First-principles data

orthorhombic BaRhSn (Pnma) | DFT (r2SCAN) | ΔH$_{f}$: -0.6 eV/atom